Calculated properties

Zn(ads) on W(110) / detailed balance with unit sticking on r2SCAN+rVV10//rev-vdW-DF2 (remark: the same calculation in rev-vdW-DF2 missed its lab check on binding energies) / log10 of the desorption rate constant in s⁻¹ (200 °C): -7.0 / log10 of the desorption rate constant in s⁻¹ (300 °C): -3.4 / log10 of the desorption rate constant in s⁻¹ (400 °C): -0.9
MoOF2* on Mo(111) / detailed balance with unit sticking on optB88-vdW//rev-vdW-DF2 (remark: the same calculation in rev-vdW-DF2 missed its lab check on binding energies) / log10 of the desorption rate constant in s⁻¹ (200 °C): -43.6 / log10 of the desorption rate constant in s⁻¹ (300 °C): -32.7 / log10 of the desorption rate constant in s⁻¹ (400 °C): -25.1
TiI3 adsorbed on Si/Ti-terminated C54-TiSi2(131) (axes a < b < c) / detailed balance with unit sticking on RPBE//rev-vdW-DF2 (remark: the same calculation in rev-vdW-DF2 missed its lab check on binding energies) / log10 of the desorption rate constant in s⁻¹ (200 °C): -12.1 / log10 of the desorption rate constant in s⁻¹ (300 °C): -6.8 / log10 of the desorption rate constant in s⁻¹ (400 °C): -3.1
Ni(tmeda)Cl2 adsorbed on Al/Ni-terminated NiAl(110), tmeda: tetramethylethylenediamine / detailed balance with unit sticking on rev-vdW-DF2 (remark: this method missed its lab check on binding energies) / log10 of the desorption rate constant in s⁻¹ (200 °C): 0.1 / log10 of the desorption rate constant in s⁻¹ (300 °C): 2.9 / log10 of the desorption rate constant in s⁻¹ (400 °C): 4.9
SiBr2I2 on Si-terminated tetragonal MoSi2(112) / detailed balance with unit sticking on r2SCAN+rVV10//rev-vdW-DF2 (remark: the same calculation in rev-vdW-DF2 missed its lab check on binding energies; an adsorbate has partly split) / log10 of the desorption rate constant in s⁻¹ (200 °C): -1.3 / log10 of the desorption rate constant in s⁻¹ (300 °C): 1.7 / log10 of the desorption rate constant in s⁻¹ (400 °C): 3.8
C6H6 adsorbed on Ir(211) / detailed balance with unit sticking on optB88-vdW//rev-vdW-DF2 (remark: the same calculation in rev-vdW-DF2 missed its lab check on binding energies) / log10 of the desorption rate constant in s⁻¹ (200 °C): -8.3 / log10 of the desorption rate constant in s⁻¹ (300 °C): -3.8 / log10 of the desorption rate constant in s⁻¹ (400 °C): -0.7
AlH3(N(CH3)3) adsorbed on Al/Ir-terminated IrAl(110) / detailed balance with unit sticking on optB88-vdW//rev-vdW-DF2 (remark: the same calculation in rev-vdW-DF2 missed its lab check on binding energies) / log10 of the desorption rate constant in s⁻¹ (200 °C): -19.3 / log10 of the desorption rate constant in s⁻¹ (300 °C): -13.0 / log10 of the desorption rate constant in s⁻¹ (400 °C): -8.6
CH3* on Rh(211) / detailed balance with unit sticking on RPBE//rev-vdW-DF2 (remark: the same calculation in rev-vdW-DF2 missed its lab check on binding energies) / log10 of the desorption rate constant in s⁻¹ (200 °C): -3.0 / log10 of the desorption rate constant in s⁻¹ (300 °C): 0.3 / log10 of the desorption rate constant in s⁻¹ (400 °C): 2.6
CH3Cl adsorbed on Co/Si-terminated CoSi2(110) / detailed balance with unit sticking on r2SCAN+rVV10//rev-vdW-DF2 (remark: the same calculation in rev-vdW-DF2 missed its lab check on binding energies) / log10 of the desorption rate constant in s⁻¹ (200 °C): 9.2 / log10 of the desorption rate constant in s⁻¹ (300 °C): 10.1 / log10 of the desorption rate constant in s⁻¹ (400 °C): 10.8
CH3C(CH3)C(CH3)CH3* on Ru(0001) / detailed balance with unit sticking on rev-vdW-DF2 (remark: this method missed its lab check on binding energies) / log10 of the desorption rate constant in s⁻¹ (200 °C): 5.7 / log10 of the desorption rate constant in s⁻¹ (300 °C): 8.0 / log10 of the desorption rate constant in s⁻¹ (400 °C): 9.5
CH3CN* on Ni(111) / detailed balance with unit sticking on optB88-vdW//rev-vdW-DF2 (remark: the same calculation in rev-vdW-DF2 missed its lab check on binding energies) / log10 of the desorption rate constant in s⁻¹ (200 °C): 1.7 / log10 of the desorption rate constant in s⁻¹ (300 °C): 4.3 / log10 of the desorption rate constant in s⁻¹ (400 °C): 6.1
Al(N(CH3)2)Cl2 adsorbed on Al/Co-terminated CoAl(110) / detailed balance with unit sticking on optB88-vdW//rev-vdW-DF2 (remark: the same calculation in rev-vdW-DF2 missed its lab check on binding energies; some starts fell apart, so it may be short-lived) / log10 of the desorption rate constant in s⁻¹ (200 °C): -6.0 / log10 of the desorption rate constant in s⁻¹ (300 °C): -1.9 / log10 of the desorption rate constant in s⁻¹ (400 °C): 1.1
Ru(chd)(CO)3 adsorbed on Al-terminated RuAl(100), chd: 1,3-cyclohexadiene / detailed balance with unit sticking on r2SCAN+rVV10//rev-vdW-DF2 (remark: the same calculation in rev-vdW-DF2 missed its lab check on binding energies; an adsorbed state has a lower form, perhaps behind a barrier) / log10 of the desorption rate constant in s⁻¹ (200 °C): 7.3 / log10 of the desorption rate constant in s⁻¹ (300 °C): 9.4 / log10 of the desorption rate constant in s⁻¹ (400 °C): 10.9